First-principles data

r2SCAN+rVV10 with HSE06 band edges run on PdGeO4 (C2/m), Pd vacancy finished: (2+/+) thermodynamic transition level above the valence band edge = 0.32 eV, (2+/+) thermodynamic transition level below the conduction band edge = 2.79 eV, (+/0) thermodynamic transition level above the valence band edge = 1.19 eV, (+/0) thermodynamic transition level below the conduction band edge = 1.92 eV, (0/−) thermodynamic transition level above the valence band edge = 1.92 eV, (0/−) thermodynamic transition level below the conduction band edge = 1.19 eV
r2SCAN with HSE06 band edges run on In3(PO4)2 (I-43d, cubic), point defect H(i) finished: (+/−) thermodynamic transition level above the valence band edge = 3.38 eV, (+/−) thermodynamic transition level below the conduction band edge = 1.10 eV
r2SCAN with HSE06 band edges run on cubic antiperovskite Ca3GeO (Pm-3m, cubic), point defect Fe(Ca) finished: (0/−) thermodynamic transition level above the valence band edge = 0.10 eV, (0/−) thermodynamic transition level below the conduction band edge = 0.39 eV
r2SCAN with HSE06 band edges run on cooperite (platinum(II) sulfide), point defect Pt(i) (remark: further charges may be stable) finished: (2+/+) thermodynamic transition level above the valence band edge = 0.46 eV, (2+/+) thermodynamic transition level below the conduction band edge = 1.20 eV, (+/0) thermodynamic transition level above the valence band edge = 1.06 eV, (+/0) thermodynamic transition level below the conduction band edge = 0.59 eV